Pb2S5SnZn2 (R3m, No. 160)
functional: TASK
direction-averaged hole mass mh (harmonic mean): 0.351 m_0

AsF6NS2 (C2/m, No. 12), at a pressure of 1 GPa
functional: TASK
calculated band gap: 2.96 eV

Zn2InSb2 (P-3m1)
functional: r²SCAN+SOC
electronic density of states near the Fermi level (within about 0.2 eV): 0.313 states/eV per atom

CdPb3S4 (C2/m, No. 12)
functional: HSE06
theoretical density: 7.153 g cm⁻³
mean nearest-neighbour distance: 2.811 Å
cell parameter a: 13.68 Å
unit-cell edge length b: 4.133 Å
lattice parameter c: 7.200 Å
conventional unit cell angle β: 100.4 degrees

Ga3Ge2O14SbSr3 (P321, No. 150), (0001)-plane biaxial strain: +3%
functional: r²SCAN
strain along the (0001) plane normal: -2.309 %

AlGaRu3W (I4/mmm, No. 139)
functional: optB88-vdW
electronic density of states near the Fermi level (within about 0.4 eV): 0.547 states/eV per atom

AuBr2Cl2K2 (Cmmm, No. 65)
functional: HSE06
heat of formation: -1.24 eV per atom

alpha-BaHfO8P2
functional: rev-vdW-DF2
calculated band gap: 4.85 eV

V3In (P4/mmm)
functional: r²SCAN+rVV10
volume: 15.0 A^3/atom

IrKS2 (R3m, No. 160), uniaxial [0001] strain of +3%, laterally clamped
functional: evGW@r²SCAN
calculated minimum direct energy gap: 2.373 eV

BiO4Sb (Cmc2_1, No. 36)
functional: PBEsol
isotropic shear modulus μ (Hill approximation): 62.26 GPa
aggregate Young's modulus Y (VRH): 154.5 GPa
VRH Poisson's ratio: 0.241
polycrystalline P-wave velocity: 4.718 km/s
transverse sound velocity vt of the polycrystalline aggregate: 2.756 km/s

CuRu2Zn (P4mm, No. 99)
functional: LDA
volume: 12.5 A^3/atom

Hf2ZrGa3Al6 (Fmmm)
functional: MS-B86bl
electronic density of states near the Fermi level (within about 0.4 eV): 0.312 states/eV per atom

Hf3PtSe8 (P-3m1, No. 164), (0001)-plane biaxial strain: +0.8%
functional: rVV10
lowest optical-branch frequency at the BZ center (negative for an imaginary mode): 15.69 1/cm

Sc3CoIn2 (P4/mmm), -1.2% biaxial strain in the (110) plane
functional: PBEsol
cell parameter a: 3.195 Å
lattice parameter c: 11.17 Å
theoretical density: 6.169 g cm⁻³
mean nearest-neighbour distance: 2.850 Å
shortest bond length from Co to its first coordination sphere: 2.676 Å
longest Co–neighbour distance in the first coordination sphere: 2.715 Å

Pb4SnTe5 (I4/mmm, No. 139)
functional: BLYP
me*: 0.15 m_0

Cs2F4Nb (I4/mmm, No. 139)
functional: PBEsol
volume: 19.4 A^3/atom

AlGaIn2Se3Te (Cm, No. 8)
functional: PET-MAD-S 1.6 (machine-learned potential)
heat of formation: -0.61 eV per atom

Ca2Cl2S (P-3m1, No. 164)
functional: HSE06+D3(BJ)
lowest optical-branch frequency at the BZ center (negative for an imaginary mode): 98.84 1/cm

AlAsB3Sb3 (Pm, No. 6)
functional: SevenNet-l3i5 (machine-learned potential)
volume: 19.4 A^3/atom

GeLi2SSe2 (Imm2, No. 44)
functional: r²SCAN
remark: without LO-TO splitting
highest phonon wavenumber at q = 0 (without LO–TO splitting): 369 1/cm

Ag2RuW (Ama2, No. 40)
functional: PBEsol
lowest optical-branch frequency at the BZ center (negative for an imaginary mode): 79.80 1/cm
dimensionless electron–phonon coupling λel-ph: 0.392
electron mean free path at room temperature: 3.544 nm

Ag4GaGePt2 (P-6m2, No. 187), lattice fixed to that of Mg4Pt2GaGe
functional: r²SCAN
electronic density of states near the Fermi level (within about 0.2 eV): 0.400 states/eV per atom

CGe3Sn6 (R3m, No. 160)
functional: HSEsol
electronic density of states near the Fermi level (within about 0.2 eV): 0.105 states/eV per atom

Al6HfRu3Ti2 (Imm2, No. 44)
functional: PET-MAD-S 1.6 (machine-learned potential)
transverse sound velocity vt of the polycrystalline aggregate: 2.851 km/s
Debye temperature (elastic): 387.9 K

C5Sn3Ti2 (P3m1, No. 156)
functional: PBEsol
bulk elastic modulus: 146 GPa

CuHfSc4 (P4/mmm, No. 123)
functional: r²SCAN
ρλ product along [001]: 27.68 10⁻¹⁶ Ω m²

HfO8SiZr2 (P-42m, No. 111)
functional: PBEsol
lowest optical-branch frequency at the BZ center (negative for an imaginary mode): 105.4 1/cm
mean electronic dielectric constant ε∞: 5.001
static refractive index n(0) averaged over directions: 2.236
optical birefringence (extraordinary minus ordinary): -0.009

HfO8TiZr2 (Pm, No. 6), (001)-plane biaxial strain: +2%
functional: HSE06
calculated band gap: 4.93 eV

AlLa2Si2 (Immm, No. 71), lattice fixed to that of Y2AlSi2
functional: PBEsol
electronic density of states near the Fermi level (within about 0.2 eV): 0.813 states/eV per atom

PbSi5 (C2/m)
functional: MACE-MPA-0 (machine-learned potential)
lowest optical-branch frequency at the BZ center (negative for an imaginary mode): 41.70 1/cm

BrClGe (C2/m, No. 12)
functional: RS-DDH
calculated band gap: 3.90 eV